{"compound": "Sc2Zr3Ge4", "space_group": "#14", "method": "r²SCAN", "n(Sc 3d) per atom summed over filled states": 1.8, "band center ε_3d − EF of occupied Sc states [eV]": -1.62, "n(Zr 4d) per atom summed over filled states": 3.1, "band center ε_4d − EF of occupied Zr states [eV]": -1.94, "n(Ge 4s) per atom summed over filled states": 1.4, "band center ε_4s − EF of occupied Ge states [eV]": -8.75}